Computed values

r2SCAN+rVV10 predicts that WF6 adsorbed on hydroxylated monoclinic HfO2(-111), with 2.3 terminal OH, 2.3 bridging OH and 2.3 H2O per nm² (coverage 0.76 per nm², intact) (remark: a bond of the surface opens) has a shortest F(adsorbate)-Hf(surface) bond length of 2.11 angstrom, a shortest W(adsorbate)-O(surface) bond length of 1.95 angstrom, a length of the shortest O-H···F H-bond, measured from the surface H atom to the acceptor of 1.88 angstrom and a largest Δd(W-F) on adsorption of 0.278 angstrom.